DFT results

At the TASK level, Ga_Hf near the a-HfO<sub>2</sub>/a-InGa<sub>3</sub>Zn<sub>2</sub>O<sub>8</sub> interface (5.8 Å into the amorphous HfO2 from interface 2, at a site bonded to 7 O) (remark: one site in one model; includes a wider rearrangement of the stack; involves a charge at which the stack's own anions bond to each other; the same calculation in HSE06 missed its lab check) shows an effective correlation energy U (negative for negative-U behavior), charge state 0 of -1.35 eV.
At the HISS level, W on Hf's site near the interface of amorphous HfO2 on amorphous SiO2 (0.3 Å into the amorphous HfO2 from interface 2, at a site bonded to 7 O) (remark: one site in one model; not converged with the cell's size; the same calculation in HSE06 missed its lab check) shows an effective correlation energy U (negative for negative-U behavior), charge state +1 of 0.75 eV and an effective correlation energy U (negative for negative-U behavior), charge state 0 of 1.04 eV.
At the HISS level, carbon interstitial near the heterointerface of an amorphous HfO<sub>2</sub> film on amorphous InGaZn<sub>4</sub>O<sub>7</sub> (4.3 Å into the amorphous HfO2 from interface 1, bonded to 3 O at charge +4, bonded to 1 Hf + 2 O at charge +2) (remark: one site in one model; includes a wider rearrangement of the stack; not converged with the cell's size; the same calculation in HSE06 missed its lab check) shows an effective correlation energy U (negative for negative-U behavior), charge state +3 of -1.77 eV.
At the DFT (r2SCAN) level, an interstitially incorporated O<sub>2</sub> molecule in amorphous gallium-zinc oxide (Ga:Zn molar ratio of 5:1) (at a site beside a void where it rests at charge 0 as a triplet O2 molecule, with O bonded to no metal, and O bonded to no metal) (remark: a learned potential made the glass; not checked against measurements, and a related check on crystals missed; one site in one model) shows an effective correlation energy U_eff of 0.29 eV.
According to DFT (r2SCAN), H_i close to the Si(001)–SiO<sub>2</sub> boundary (0.6 Å into the amorphous SiO2 from interface 1, bonded to 2 Si at charge +1, bonded to 1 Si at charge -1) (remark: one site in one model; its rebonding leaves an atom further out short of a bond; its depth differs with its charge; the same calculation in HSE06 missed its lab check) has an effective correlation energy U (negative for negative-U behavior), charge state 0 of 0.01 eV.
At the HISS level, an As vacancy near the interface of In<sub>0.5</sub>Al<sub>0.5</sub>As strained in-plane to the In<sub>0.5</sub>Ga<sub>0.5</sub>As(001) lattice (6.6 Å into the In0.5Ga0.5As from interface 1, at a site bonded to 2 Ga + 2 In) (remark: one site in one model; the same calculation in HSE06 missed its lab check) shows an effective correlation energy U (negative for negative-U behavior), charge state +2 of -0.57 eV and an effective correlation energy U (negative for negative-U behavior), charge state +1 of 1.39 eV.
According to HISS, near-interfacial V_O in an amorphous La<sub>2</sub>O<sub>3</sub>/SiO<sub>2</sub> bilayer, both layers amorphous (4.4 Å into the amorphous SiO2 from interface 1, at a site bonded to 2 Si) (remark: one site in one model; includes a wider rearrangement of the stack; not converged with the cell's size; an unsure charge correction; the same calculation in HSE06 missed its lab check) has an effective correlation energy U (negative for negative-U behavior), charge state +1 of 0.57 eV.
At the DFT (r2SCAN) level, an Al vacancy near the interface of Al<sub>0.5</sub>Ga<sub>0.5</sub>N strained in-plane to the GaN(0001) lattice (1.6 Å into the Al0.5Ga0.5N from interface 1, the Ga face, (0001), of GaN against Al0.5Ga0.5N, at a site bonded to 4 N) (remark: one site in one model; the defect moves or rebonds away from this site; a broken-symmetry spin state; the same calculation in HSE06 missed its lab check) shows an effective correlation energy U (negative for negative-U behavior), charge state +2 of -0.49 eV and an effective correlation energy U (negative for negative-U behavior), charge state +1 of 0.08 eV.